| Crystal | System | Functional | HOMO energy [eV] | LUMO level (possibly a diffuse orbital) [eV] | Implicit solvation energy [kJ mol⁻¹] | Dipole moment [D] |
|---|---|---|---|---|---|---|
| aqueous [WO₂(OH)₂(H₂O)₂] complex | distorted octahedral coordination, spin singlet | ωB97M-V/SMD//B3LYP-D4 with no outer waters | -10.735 | 0.649 | -199.1 | 15.81 |